Q: What does G0W0@ωB97X-D3(BJ)//ωB97X-D3(BJ) give for gaseous GaCl2(NH2) (name: amidodichlorogallium) (remark: not checked against measurements)?
A: The IE of occupied level 8, numbered from the top with degenerate levels merged is 17.3 eV, the IE of occupied level 9, numbered from the top with degenerate levels merged is 24.7 eV, the IE of occupied level 10, numbered from the top with degenerate levels merged is 25.3 eV, the IE of occupied level 11, numbered from the top with degenerate levels merged is 26.4 eV, the IE of occupied level 12, numbered from the top with degenerate levels merged is 27.6 eV and the IE of occupied level 13, numbered from the top with degenerate levels merged is 27.7 eV.

Task: estimate the PBEsol on HSE06 geometries result for a pair made of Al incorporated on the Ga sublattice and Cd incorporated on the Ga sublattice in hexagonal GaN (charge 0, spin 1/2, about Cs symmetry, nucleus: Cd with 4 N at 2.14 to 2.26 Å, part of the defect, 2.26 Å from the atom with the most spin) (remark: the isotropic part lacks core polarization).
Answer: ¹¹¹Cd isotropic hyperfine coupling constant 128 MHz and anisotropic ¹¹¹Cd hyperfine coupling constant b (A∥ = a + 2b) -27.7 MHz

Q: What does r2SCAN meta-GGA give for Ni at an interstitial site in MoC (P-6m2)?
A: The QTAIM atomic charge q(Ni) is -0.18 e, the atomic magnetic moment of nickel is 0 Bohr magnetons, the relaxation volume ΔV_rel is 13.1 Å3, the minimum Ni-C distance is 1.83 angstrom and the minimum Ni-Mo distance is 2.32 angstrom.

Q: What does LAK on r2SCAN geometries give for an In atom (bonded to 5 O; 3.57 Å from the defect) at an O vacancy (charge +2; the missing O was bonded to 1 In and 3 Zn; nearest metals Zn at 2.0 Å, Zn at 2.2 Å, Zn at 2.5 Å, In at 2.6 Å and In at 3.3 Å) in amorphous indium zinc oxide with an atomic In:Zn ratio of 1:5 (remark: such values missed their lab check, which had only other elements; a learned potential made the glass)?
A: The ¹¹⁵In NMR quadrupolar coupling parameter C_Q is -224 MHz.